Compound & Symmetry & System & Theory & Remark & Result \\
\hline
AlGa$_2$Ni$_2$ & P$\bar{3}$m1, no. 164 & - & HSE12 & - & wavenumber of the lowest-lying optical phonon at the Brillouin zone centre (negative if imaginary) 158.6 cm^-1 \\
PdAg & Pmmn & - & DFT (LDA) & - & DOS within ~0.2 eV of E$_F$ 0.597 states/eV per atom \\
CuNiSn$_4$ & R$\bar{3}$m, no. 166 & - & DFT-r2SCAN & - & volume per atom 21.0 Å^3/atom \\
ordered Mg$_{0.25}$Cd$_{0.75}$Se$_{0.25}$Te$_{0.75}$ & Pmm2, no. 25 & -2% uniaxial deformation along [010] & DFT-HSE06 & - & theoretical band gap 1.65 eV \\
Pt$_3$Ta & P4/mmm, no. 123 & - & EAM (force field) & doubtful: it relaxed to a cell whose proportions differ from the given one's by over 8% & wavenumber of the lowest-lying optical phonon at the Brillouin zone centre (negative if imaginary) 57.54 cm^-1 \\
Mg$_2$Pb$_3$S$_5$ & R$\bar{3}$m, no. 166 & under uniaxial strain of +2% in the [1$\bar{1}$00] direction, other dimensions fixed & rev-vdW-DF2 & - & theoretical minimum direct energy gap 0.901 eV \\
2H-S$_2$W & - & -1% uniaxial deformation along [1$\bar{1}$00] & r²SCAN+D3(BJ) & - & ⟨ε$_⊥$⟩ 0.187 % \\
Ti2Si & P4/nmm & - & DFT-PBEsol & - & volume per atom 15.3 Å^3/atom \\
Au$_5$Cr$_2$Rh & I4/mmm, no. 139 & - & DFT-PBEsol & - & isotropic aggregate V$_S$ 1.825 km/s; θ$_D$ from elastic constants 243.9 K \\
ordered Mg$_{0.125}$Cd$_{0.25}$Zn$_{0.625}$Te & P3m1, no. 156 & - & DFT-HSE06 & - & theoretical minimum direct energy gap 1.895 eV \\
AlSc$_2$Si$_2$ & Immm, no. 71 & - & DFT-HSE06 & - & formation energy -0.76 eV atom⁻¹ \\
BiIn$_2$LaTe$_4$ & P2/m, no. 10 & biaxially strained by +2.4% in the (001) plane & BEEF-vdW & doubtful: differences from other cells or methods may come from unequal k-meshes, smearings or other settings; without LO-TO splitting & highest phonon wavenumber at q = 0 (without LO–TO splitting) 120 cm^-1 \\
As$_3$PSe$_6$ & Pm, no. 6 & cell parameters taken from As$_3$PTe$_6$ & HSE06+D3(BJ) & - & theoretical minimum direct energy gap 0.520 eV \\
Ba2TaSnO6 & P4/mmm & +1.5% uniaxial strain along [110] & DFT-HSE06 & - & volume per atom 14.6 Å^3/atom \\
inverse spinel In$_2$MgO$_4$ & Imma, no. 74 & - & DFT-PBEsol & - & volume per atom 12.5 Å^3/atom \\
AlAs$_3$B$_2$InP & Cm, no. 8 & - & M06-SX & - & hole effective mass (harmonic mean over directions) 0.270 m_e \\